At the r2SCAN meta-GGA level, tetragonal MnPd12Sb3 (space group P4/mmm) shows a formation energy of -0.38 eV per atom.